Computed values

With TASK, we obtain for RbInS2 [C2/c, monoclinic] (geometry from r2SCAN plus rVV10 nonlocal correlation) a calculated minimum direct band gap of 3.84 eV.